First-principles data

crystal  space group  method  result  measured
C  Immm  r2SCAN+rVV10 shifted to the HSE06 gap  index of refraction along a at a wavelength of 589 nm 2.94; refractive index along the b axis at 589 nm 3.47; refractive index for 589 nm light polarised parallel to the c-axis 2.69  C (graphite, P63/mmc): refractive index 2.515 (at 413 nm, in the basal plane), refractive index 1.81 (at 546 nm, along c)
Ba₃B₂S₆  C2/m  r2SCAN+rVV10 shifted to the HSE06 gap  RI at 589 nm (vibration direction 26° from a) 2.05; refractive index along the b axis at 589 nm 2.33; refractive index (589 nm, 14° from c) 2.34  -
ZnCdSr₂O₂S₂  P3m1  r2SCAN shifted to the HSE06 gap  real part of the refractive index at 589 nm with the electric field perpendicular to c 2.20; refractive index for 589 nm light polarised parallel to the c-axis 2.09  -
SrCe(AsO4)2  I-4  r2SCAN shifted to the HSE06 gap  real part of the refractive index at 589 nm with the electric field perpendicular to c 2.22; refractive index for 589 nm light polarised parallel to the c-axis 2.23  -
Nd₇O₁₇Se₄Cl₃  P1̄  r2SCAN shifted to the HSE06 gap  real part of the refractive index at 589 nm with the electric field 13° off the b axis 1.88; RI at 589 nm (vibration direction 37° from a) 1.96; refractive index (589 nm, 26° from c) 1.97  -
NpAc₂K₃Se₆  C2/m  r2SCAN+rVV10 shifted to the HSE06 gap  refractive index at 589 nm normal to the ab plane 2.16; index of refraction along a at a wavelength of 589 nm 2.32; refractive index along the b axis at 589 nm 2.38  -
ULiI₄  C2/m  r2SCAN+rVV10 shifted to the HSE06 gap  refractive index (589 nm, 39° from c) 2.16; RI at 589 nm (vibration direction 29° from a) 2.21; refractive index along the b axis at 589 nm 2.50  -
ZnTl₃Li₃Br₈  R3̄m  r2SCAN+rVV10 shifted to the HSE06 gap  real part of the refractive index at 589 nm with the electric field perpendicular to c 2.08; refractive index for 589 nm light polarised parallel to the c-axis 2.23  -
PdAgSbSe₃  P2₁2₁2₁  r2SCAN+rVV10 shifted to the HSE06 gap  index of refraction along a at a wavelength of 589 nm 3.82; refractive index along the b axis at 589 nm 3.99; refractive index for 589 nm light polarised parallel to the c-axis 5.27  -
Co₃ZnF₈  C222  r2SCAN+U shifted to the HSE06 gap  index of refraction along a at a wavelength of 589 nm 1.48; refractive index along the b axis at 589 nm 1.51; refractive index for 589 nm light polarised parallel to the c-axis 1.52  -
C4H9Br2NO2  P212121  r2SCAN+rVV10 shifted to the HSE06 gap  index of refraction along a at a wavelength of 589 nm 1.67; refractive index along the b axis at 589 nm 1.64; refractive index for 589 nm light polarised parallel to the c-axis 1.63  -
α-MgSO₄  -  r2SCAN shifted to the HSE06 gap  index of refraction along a at a wavelength of 589 nm 1.60; refractive index along the b axis at 589 nm 1.61; refractive index for 589 nm light polarised parallel to the c-axis 1.62  refractive index 1.56 (orthorhombic, at 589 nm, single value)